DFT results

## HNMe2 adsorbed on AlN(0001), with OH on three in four of the top Al atoms and H2O on the rest, coverage 1.00 per nm², reacted: C2H8N (with H from the surface, unbound)
r²SCAN+rVV10 results
remark: not checked against measurements; the slab has an unscreened polarization field; the surface is metastable, as it has a lower form; other products may be lower
reactive chemisorption energy, gas-phase reference (negative = exothermic): -1.14 eV

## Me3Ga on the clean (110) face of GaP, coverage 0.80 per nm², reacted: split into GaC2H6 (on P) and CH3 (on Ga), 1 Ga-C bond opened
r²SCAN+rVV10 results
remark: this method missed its lab check; other products may be lower
reactive chemisorption energy, gas-phase reference (negative = exothermic): -1.59 eV